{"compound": "PtRhTe6", "space_group": "R-3", "method": "r2SCAN+rVV10", "Te 5p PDOS per atom integrated over occupied states": 4.0, "barycentre of the filled part of the Te 5p band referenced to the Fermi energy [eV]": -3.55}
{"compound": "ZnNiSnO(PO4)2", "space_group": "Pnma", "method": "r2SCAN+U", "Zn 3d PDOS per atom integrated over occupied states": 10, "centre of gravity of the occupied Zn 3d states with respect to the top of the valence band [eV]": -5.17, "Ni 3d PDOS per atom integrated over occupied states": 8.2, "centre of gravity of the occupied Ni 3d states with respect to the top of the valence band [eV]": -2.43, "Sn 5s PDOS per atom integrated over occupied states": 0.6, "centre of gravity of the occupied Sn 5s states with respect to the top of the valence band [eV]": -8.11}
{"compound": "CaSe", "space_group": "P6₃/mmc", "method": "r2SCAN+rVV10", "Se 4p PDOS per atom integrated over occupied states": 5.4, "centre of gravity of the occupied Se 4p states with respect to the top of the valence band [eV]": -1.66}
{"compound": "Cu3ZnCo4O12", "space_group": "Im-3", "method": "r2SCAN+U", "O 2p PDOS per atom integrated over occupied states": 5.0, "barycentre of the filled part of the O 2p band referenced to the Fermi energy [eV]": -3.61}
{"compound": "La₄AgGa₃", "space_group": "P4/mmm", "method": "DFT-r2SCAN", "Ga 4s PDOS per atom integrated over occupied states": 1.2, "barycentre of the filled part of the Ga 4s band referenced to the Fermi energy [eV]": -5.85, "Ga 4p PDOS per atom integrated over occupied states": 2.0, "barycentre of the filled part of the Ga 4p band referenced to the Fermi energy [eV]": -1.33}
{"compound": "AgBiF₄", "space_group": "I4₁md", "method": "DFT-r2SCAN", "Ag 4d PDOS per atom integrated over occupied states": 10, "centre of gravity of the occupied Ag 4d states with respect to the top of the valence band [eV]": -0.79, "Bi 6s PDOS per atom integrated over occupied states": 1.9, "centre of gravity of the occupied Bi 6s states with respect to the top of the valence band [eV]": -8.31, "Bi 6p PDOS per atom integrated over occupied states": 1.0, "centre of gravity of the occupied Bi 6p states with respect to the top of the valence band [eV]": -5.17}
{"compound": "K₅PaF₉", "space_group": "Cmc2₁", "method": "DFT-r2SCAN", "F 2p PDOS per atom integrated over occupied states": 5.6, "centre of gravity of the occupied F 2p states with respect to the top of the valence band [eV]": -6.13}
{"compound": "CaRhZnGe₂", "space_group": "I4̄m2", "method": "DFT-r2SCAN", "Rh 4d PDOS per atom integrated over occupied states": 8.5, "barycentre of the filled part of the Rh 4d band referenced to the Fermi energy [eV]": -2.53, "Zn 3d PDOS per atom integrated over occupied states": 9.9, "barycentre of the filled part of the Zn 3d band referenced to the Fermi energy [eV]": -7.75, "Ge 4s PDOS per atom integrated over occupied states": 1.5, "barycentre of the filled part of the Ge 4s band referenced to the Fermi energy [eV]": -9.16}
{"compound": "Na₂CuP", "space_group": "Cmcm", "method": "DFT-r2SCAN", "Cu 3d PDOS per atom integrated over occupied states": 9.8, "centre of gravity of the occupied Cu 3d states with respect to the top of the valence band [eV]": -2.55, "P 3p PDOS per atom integrated over occupied states": 4.6, "centre of gravity of the occupied P 3p states with respect to the top of the valence band [eV]": -2.13}
{"compound": "C₈H₄ClN₂OTl", "space_group": "P2₁/c", "method": "r2SCAN+rVV10", "Tl 6s PDOS per atom integrated over occupied states": 1.9, "centre of gravity of the occupied Tl 6s states with respect to the top of the valence band [eV]": -3.29, "Tl 6p PDOS per atom integrated over occupied states": 0.6, "centre of gravity of the occupied Tl 6p states with respect to the top of the valence band [eV]": -3.24, "C 2p PDOS per atom integrated over occupied states": 2.6, "centre of gravity of the occupied C 2p states with respect to the top of the valence band [eV]": -4.81}
{"compound": "Mg3Bi", "space_group": "P63/mmc", "method": "DFT-r2SCAN", "Bi 6s PDOS per atom integrated over occupied states": 1.9, "barycentre of the filled part of the Bi 6s band referenced to the Fermi energy [eV]": -11.58, "Bi 6p PDOS per atom integrated over occupied states": 4.6, "barycentre of the filled part of the Bi 6p band referenced to the Fermi energy [eV]": -3.43}
{"compound": "Cd2(SO4)(OH)2", "space_group": "P21/c", "method": "DFT-r2SCAN", "O 2p PDOS per atom integrated over occupied states": 5.0, "centre of gravity of the occupied O 2p states with respect to the top of the valence band [eV]": -2.86}
{"compound": "Ca3Zn3Ga", "space_group": "C2/m", "method": "DFT-r2SCAN", "Zn 3d PDOS per atom integrated over occupied states": 10, "barycentre of the filled part of the Zn 3d band referenced to the Fermi energy [eV]": -7.34, "Ga 4s PDOS per atom integrated over occupied states": 1.7, "barycentre of the filled part of the Ga 4s band referenced to the Fermi energy [eV]": -6.13, "Ga 4p PDOS per atom integrated over occupied states": 3.6, "barycentre of the filled part of the Ga 4p band referenced to the Fermi energy [eV]": -2.00}
{"compound": "Sc₆CuIn₂", "space_group": "P6̄2m", "method": "DFT-r2SCAN", "Sc 3d PDOS per atom integrated over occupied states": 1.8, "barycentre of the filled part of the Sc 3d band referenced to the Fermi energy [eV]": -1.23, "Cu 3d PDOS per atom integrated over occupied states": 9.6, "barycentre of the filled part of the Cu 3d band referenced to the Fermi energy [eV]": -3.59, "In 5s PDOS per atom integrated over occupied states": 1.3, "barycentre of the filled part of the In 5s band referenced to the Fermi energy [eV]": -5.76}
{"compound": "Ti₈O₂N₃", "space_group": "C2/m", "method": "DFT-r2SCAN", "Ti 3d PDOS per atom integrated over occupied states": 2.7, "barycentre of the filled part of the Ti 3d band referenced to the Fermi energy [eV]": -2.42, "O 2p PDOS per atom integrated over occupied states": 4.9, "barycentre of the filled part of the O 2p band referenced to the Fermi energy [eV]": -7.66, "N 2p PDOS per atom integrated over occupied states": 4.1, "barycentre of the filled part of the N 2p band referenced to the Fermi energy [eV]": -5.69}
{"compound": "Ti₂RuGa₂", "space_group": "P4/mbm", "method": "DFT-r2SCAN", "Ga 4p PDOS per atom integrated over occupied states": 2.4, "barycentre of the filled part of the Ga 4p band referenced to the Fermi energy [eV]": -3.19}